Simulation summary

At the r²SCAN+rVV10, against HSE06's band edges level, an interstitial hydrogen atom in BiIn₃S₄ in #9 shows a ΔE_form(H_i, q = +1) at the VBM of -0.02 eV.
At the r²SCAN+rVV10, against HSE06's band edges level, an interstitial hydrogen atom in Ag₂HgGeTe₂S₂ in #5 shows a ΔE_form(H_i, q = +1) at the VBM of 0.61 eV.
According to r²SCAN, against HSE06's band edges, an interstitial hydrogen atom in InAlN₂ in #33 has a ΔE_form(H_i, q = +1) at the VBM of -0.55 eV.
According to r²SCAN, against HSE06's band edges, interstitial H in Sr4Sn4O11 in P1 has a ΔE_form(H_i, q = +1) at the VBM of -0.34 eV.
According to r²SCAN+rVV10, against HSE06's band edges, an interstitial hydrogen atom in MgHg₂Cd₂Se₅ in #119 has a ΔE_form(H_i, q = +1) at the VBM of 0.47 eV.
According to r²SCAN, against HSE06's band edges, an interstitial hydrogen atom in AgHg₂AlS₄ in #121 has a ΔE_form(H_i, q = +1) at the VBM of -0.11 eV.
According to r²SCAN+rVV10, against HSE06's band edges, an interstitial hydrogen atom in Ag₂HgGeTe₃S in #8 has a ΔE_form(H_i, q = +1) at the VBM of 0.73 eV.
At the r²SCAN, against HSE06's band edges level, an interstitial hydrogen atom in Cs₂Te₅ in #12 shows a ΔE_form(H_i, q = +1) at the VBM of 1.00 eV.
According to r²SCAN+rVV10, against HSE06's band edges, an interstitial hydrogen atom in PtSiSb in #61 has a ΔE_form(H_i, q = +1) at the VBM of 1.46 eV.
At the r²SCAN+rVV10, against HSE06's band edges level, an interstitial hydrogen atom in Cd₂Sn₂Sb₃As in #5 shows a ΔE_form(H_i, q = +1) at the VBM of 1.22 eV.
At the r²SCAN+rVV10, against HSE06's band edges level, an interstitial hydrogen atom in In₄As₃P in #25 shows a ΔE_form(H_i, q = +1) at the VBM of 1.06 eV.
At the r²SCAN+rVV10, against HSE06's band edges level, an interstitial hydrogen atom in Ag₂CdSnTe₃S in #8 shows a ΔE_form(H_i, q = +1) at the VBM of 0.97 eV.